DFT results

formula & case & theory & remark & initial-state adsorption energy Ead (negative for binding) [eV] \\
\hline
bare (100) surface of MgO & etch step SF4(g) → F (on 1 Mg) + SF3 (on 2 Mg and 1 O) (SF4 breaking its S-F bond), lateral cell size: 1.41 nm² & HSE06-D3(BJ)//r2SCAN+rVV10 & not checked against measurements; the path starts from an adduct & -1.34 \\